Simulation summary

Calculations on tetragonal Fr2AsCl5 in I4mm, #107 with PBEsol yield a minimum optical phonon frequency ω_min at the Γ point (imaginary modes negative) of 28.96 1/cm, a one-third of the trace of the high-frequency dielectric tensor of 3.001 and a polarization-averaged long-wavelength refractive index of 1.732.
With PBEsol, we obtain for rhombohedral Ca2SSe in R-3m, #166 (-1.5% [0001] uniaxial strain) a cell volume per atom of 24 Å3/atom.